Compound  System  Method  Remark  Result
amorphous SiO₂ bearing 4.1 OH groups per square nanometer  O atom (in a molecule with no bond to the surface; bonded to C and Si; one of 2 alike) of intact adsorbed (3-aminopropyl)triethoxysilane, surface coverage 0.69 nm⁻²  PBEsol ΔSCF on r2SCAN+rVV10 geometries  its lab check passed, but had no case like this; one small patch, and a learned potential made the glass; the surface is metastable, as it has a lower form  core-level O 1s binding energy (from the vacuum level of the adsorbate-free surface, calibrated to one measured line) 537.77 eV; core-level O 1s binding-energy shift (relative to the substrate's own line) -0.39 eV
amorphous HfO₂ bearing 6.7 OH groups per square nanometer  surface O atom (bonded to Hf, and to Si of the adsorbate; accepting an H bond from O; 1.1 Å below the adsorbate-free surface's top heavy atom) beside reacted Si2Cl6 (split into Cl5Si2 (on O) and Cl (with no bond to the surface)), surface coverage 0.84 nm⁻²  r2SCAN ΔSCF on r2SCAN+rVV10 geometries  its lab check passed, but had no case like this; one small patch, and a learned potential made the glass; other products may be lower  core-level O 1s binding energy (from the vacuum level of the adsorbate-free surface, calibrated to one measured line) 535.65 eV; core-level O 1s binding-energy shift (relative to the substrate's own line) 1.30 eV; initial-state part of the O 1s shift (relative to the substrate's own line) 0.73 eV; final-state (screening) part of the O 1s shift (relative to the substrate's own line) 0.57 eV